According to r2SCAN, an interstitial As atom (As_i) in bromellite (beryllium monoxide) (charge state +3) has a distance between As and its nearest Be neighbour of 2.11 Å and an As–Be stretching force constant for the nearest Be atom of 9.0 eV/Å².